First-principles data

compound & method & remark & result \\
\hline
amorphous Si58C19H16O7 (2.292 g/cm3) & r2SCAN+rVV10 & a learned potential made the glass; this method failed its lab check; its conductivities tend to be low & AF thermal conductivity at 600 K 0.753 W/m-K \\
amorphous B69C31 (2.101 g/cm3) & r2SCAN+rVV10 & a learned potential made the glass; this method failed its lab check; its conductivities tend to be low & AF thermal conductivity at 100 K 0.426 W/m-K; AF thermal conductivity at 150 K 0.754 W/m-K; AF thermal conductivity at 200 K 1.05 W/m-K; AF thermal conductivity at 250 K 1.29 W/m-K; AF thermal conductivity at 400 K 1.74 W/m-K; AF thermal conductivity at 500 K 1.90 W/m-K \\